Computed values

We ran DD-RSH-CAM on W on Mg's site in MgZn3Se4 [P-43m] (an ordered alloy) and found that its W–Se nearest-neighbour bond length for charge +2 is 2.44 Å, its displacement of W from the lattice site in charge state +2 is 0.02 Å, its W–Se nearest-neighbour bond length for charge +1 is 2.50 Å, its displacement of W from the lattice site in charge state +1 is 0.16 Å, its W–Se nearest-neighbour bond length for charge 0 is 2.55 Å and its displacement of W from the lattice site in charge state 0 is 0.01 Å.